DFT results

Re2GeSi (P-6m2) | Meep, on r2SCAN | contrast for dense lines and spaces on the mask: 96.4 % | reticle-induced offset in best focus between two pitches: 5.0 nm
ReAlSi (I4mm, tetragonal) | DFT-r2SCAN | density ρ: 9.92 g/cm^3 | E_hull (compound itself excluded from the hull): 14 meV atom⁻¹ | crystal binding energy relative to isolated atoms: 5.78 eV atom⁻¹